{"formula": "ordered W0.5Mo0.5S1.5Se0.5", "case": "free-standing 2D crystal, uniaxial strain of -2% in the sheet plane, transverse to the shortest primitive vector", "xc": "revTPSS", "remark": "doubtful", "average electron effective mass [m_0]": 0.44}